| compound | case | theory | d(Ta_ads–Ru_surf), shortest [Å] | vertical position of the precursor's Ta atom relative to the topmost non-hydrogen atom of the unperturbed layer, positive above [Å] | net QTAIM (Bader) charge of the adsorbed species [e] |
|---|---|---|---|---|---|
| clean (0001) facet of Ru | (tert-butylimido)tris(dimethylamido)tantalum adsorbed on a full inhibitor layer of aniline (bound by aniline → C6H6N* + ½ H2; 1.9 per nm²), less one molecule per cell,, 1.57 nm² of surface per supercell | r2SCAN+rVV10 | 2.70 | 0.2 | -0.13 |